monoclinic HfO2 (P21/c), Sn on Hf's site next to Y on Hf's site, charge 0, spin 1/2, about C1 symmetry, nucleus: Hf with 7 O at 2.00 to 2.32 Å, 2.16 Å from the atom with the most spin
functional: PBEsol on HSE06 geometries
remark: the isotropic part lacks core polarization
isotropic hyperfine coupling constant of ¹⁷⁷Hf: -14.8 MHz
axial part (A∥ − A_iso)/2 of the ¹⁷⁷Hf hyperfine tensor: 1.37 MHz

ordered Hf0.5Zr0.5O2 (Pc), W atom occupying a Hf lattice site (W_{Hf}), polar orthorhombic phase, Hf and Zr in alternate (001) planes, charge 0, spin 1, about C1 symmetry, nucleus: Hf with 7 O at 2.05 to 2.25 Å, 3.53 Å from the atom with the most spin
functional: PBEsol on HSE06 geometries
remark: hardly checked against measurements for such a metal; the isotropic part lacks core polarization
isotropic hyperfine coupling constant of ¹⁷⁷Hf: 5.68 MHz
axial part (A∥ − A_iso)/2 of the ¹⁷⁷Hf hyperfine tensor: 0.39 MHz

hafnon (hafnium silicate), vacancy-B pair (V_{O}–B_{Si}), charge +2, spin 1/2, about Cs symmetry, nucleus: Hf with 8 O at 2.10 to 2.31 Å, 4.07 Å from the atom with the most spin
functional: PBEsol on HSE06 geometries
remark: the isotropic part lacks core polarization
isotropic hyperfine coupling constant of ¹⁷⁷Hf: -6.93 MHz
axial part (A∥ − A_iso)/2 of the ¹⁷⁷Hf hyperfine tensor: 1.36 MHz